Calculated properties

We ran r2SCAN on Ga<sub>6</sub>PdRu<sub>5</sub> in Immm and found that its E<sub>f</sub> is -0.41 eV/atom.

We ran r²SCAN+rVV10 on BrCs<sub>2</sub>I<sub>3</sub>Pd in Amm2 and found that its n(Cs 5p) per atom summed over filled states is 6.0, its centroid of the occupied Cs 5p PDOS (E<sub>VBM</sub> = 0) is -7.33 eV, its n(Pd 4d) per atom summed over filled states is 9.1, its centroid of the occupied Pd 4d PDOS (E<sub>VBM</sub> = 0) is -1.59 eV, its n(I 5p) per atom summed over filled states is 5.4 and its centroid of the occupied I 5p PDOS (E<sub>VBM</sub> = 0) is -1.42 eV.